Computed values

| crystal | case | functional | remark | result |
|---|---|---|---|---|
| α-cristobalite SiO2(101) with 4.9 single silanols per nm² | band of the Si-O stretch of O bonded to Mg and Si (one mode per cell) at the reacting site after the step O-SiMe3* + MgCp2 → O-Mg(C5H5)* + Si(C5H5)Me3 (earlier: SiMe3(NMe2) binds at O-H and loses NMe2 as HNMe2), 1.6 nm² cell | r²SCAN+rVV10 | not checked against measurements; the product may have lower forms | IR intensity per cell with the field normal to the surface 220 km/mol |
| bare Mo(110) | band of the symmetric Mo-C stretch of CH3 bonded to three Mo (one mode per cell) at the reacting site after the step InMe3 → InMe2* + Me*, 1.1 nm² cell | r²SCAN+rVV10 | not checked against measurements; the product may have lower forms | IR intensity per cell with the field normal to the surface 0.0 km/mol |
| Si(100)-(2×1) surface made up of H–Si–Si–OH dimers with all OH groups on one side of the row | band of the bend of OH bonded to Hf and Si (one mode per cell) at the reacting site before the step O-H* + O-HfCl3* → (O)2HfCl2* + HCl (earlier: HfCl4 binds at O-H and loses Cl as HCl), cell area 1.2 nm² | rev-vdW-DF2 | not checked against measurements | IR intensity per cell with the field normal to the surface 100 km/mol |
| Si0.5Ge0.5(100)-(2×1) with the single dangling bond of every dimer atom passivated by H | band of the Ge-H stretch of GeH bonded to Ge and two Si (one mode per cell) at the reacting site after the step Si-H* + Hf(NEtMe)4 → Si-Hf(NEtMe)3* + HNEtMe, cell area 1.2 nm² | DFT-PBEsol | not checked against measurements; one random arrangement of the alloy; the product may have lower forms; rough, from few k-points | in-plane infrared intensity I_x + I_y per cell 130 km/mol |
| amorphous InGaZnO4 with 6.9 OH/nm² | band of the bend of OH bonded to Ga (the lower in wavenumber of 2 such; one mode per cell) at the reacting site before the step O-H* + WF6 → O-WF5* + HF, cell area 1.2 nm² | rev-vdW-DF2 | not checked against measurements; one small patch, and a learned potential made the glass | IR intensity per cell with the field normal to the surface 6.5 km/mol |
| aminated monoclinic HfO2(001) with 3.8 bridging NH2 and 3.8 bridging OH per nm² | band of the symmetric N-H stretch of weakly hydrogen-bonded NH2 bonded to two Hf (one mode per cell) at the reacting site after the step N-H* + MoO2Cl2 → N-MoO2Cl* + HCl, cell area 1.1 nm² | DFT-PBEsol | not checked against measurements; the product may have lower forms; rough, from few k-points | in-plane infrared intensity I_x + I_y per cell 73 km/mol |
| Si0.25Ge0.75(001) slab with 2×1 reconstruction and H passivation of the remaining surface sites | band of the antisymmetric deformation of GeH3 bonded to Si (4 modes per cell) at the reacting site after the step Ge2H6(g) → GeH3* + GeH3* (at the two atoms of one dimer (bare Si and bare Si)), cell area 2.5 nm² | rev-vdW-DF2 | not checked against measurements; the product may have lower forms | IR intensity per cell with the field normal to the surface 3.0 km/mol |
| bare β-Si3N4(0001) | band of the rock of CH3 bonded to N (mixed with the rock of CH3 bonded to C; the 3rd highest in wavenumber of 3 such; 2 modes per cell) at the reacting site after the step Hf(NEtMe)4 → Hf(NEtMe)3* + NEtMe*, 1.5 nm² cell | DFT-PBEsol | not checked against measurements; the product may have lower forms; rough, from few k-points | in-plane infrared intensity I_x + I_y per cell 4.3 km/mol |
| (0001)-oriented hexagonal La2O3 with a hydroxylated surface (OH coverage: 10.0 nm⁻²) | band of the symmetric Hf-O stretch of O bonded to Hf and three La (mixed with the La-O stretch of O bonded to Hf and three La; one mode per cell) at the reacting site after the step O-H* + O-HfCl3* → (O)2HfCl2* + HCl (earlier: HfCl4 binds at O-H and loses Cl as HCl), cell area 1.2 nm² | rev-vdW-DF2 | not checked against measurements; one of several forms of this termination; the product may have lower forms | IR intensity per cell with the field normal to the surface 75 km/mol |
| clean (111) surface of rhodium | band of the umbrella of CH3 bonded to Al (one mode per cell) at the reacting site before the step Cl* + AlMe2* → AlMe2Cl (earlier: AlMe2Cl monomer dissociates at its bond to Cl), cell area 1.0 nm² | rev-vdW-DF2 | not checked against measurements | IR intensity per cell with the field normal to the surface 3.1 km/mol |
| adsorbate-free β-Ga2O3(010) surface | band of the rock of CH3 bonded to Si (the highest in wavenumber of 3 such; 3 modes per cell) at the reacting site after the step SiMe3(NMe2) → SiMe3* + NMe2*, cell area 1.4 nm² | DFT-PBEsol | not checked against measurements; the product may have lower forms | IR intensity per cell with the field normal to the surface 82 km/mol |
| hydroxylated α-Al2O3(0001), with 15.3 bridging OH per nm² | band of the skeletal bend at CH bonded to two C (the 3rd highest in wavenumber of 4 such; one mode per cell) at the reacting site after the step O-H* + SiPh(OMe)3 → O-SiPh(OMe)2* + MeOH, 1.4 nm² cell | DFT-PBEsol | not checked against measurements; the product may have lower forms; rough, from few k-points | in-plane infrared intensity I_x + I_y per cell 4.8 km/mol |
| clean (0001) surface of ruthenium | band of the rock of CH2 bonded to C and three Ru (one mode per cell) at the reacting site after the step ZnEt2 → ZnEt* + Et*, cell area 1.0 nm² | r²SCAN+rVV10 | not checked against measurements; the product may have lower forms | IR intensity per cell with the field normal to the surface 0.0 km/mol |
| bare Ge(100), with buckled dimers (p(2×2)) | band of the umbrella of CH3 bonded to N (2 modes per cell) at the reacting site after the step SiMe3(NMe2) → SiMe3* + NMe2*, 1.3 nm² cell | r²SCAN+rVV10 | not checked against measurements; the product may have lower forms | IR intensity per cell with the field normal to the surface 1.1 km/mol |
| clean (111) surface of gold | band of the Au-Si stretch of Si bonded to Au and three C (mixed with the skeletal bend at Si bonded to Au and three C; one mode per cell) at the reacting site after the step SiMe3(NMe2) → SiMe3* + NMe2*, cell area 1.2 nm² | DFT-PBEsol | not checked against measurements; the real surface's full reconstruction is left out; the product may have lower forms | IR intensity per cell with the field normal to the surface 9.0 km/mol |
| clean (111) surface of iridium | band of the antisymmetric C-H stretch of CH3 bonded to Ir (2 modes per cell) at the reacting site before the step Me* + H* → CH4 (earlier: CH4 dissociates at a bond to H), cell area 1.0 nm² | r²SCAN+rVV10 | not checked against measurements | IR intensity per cell with the field normal to the surface 0.0 km/mol |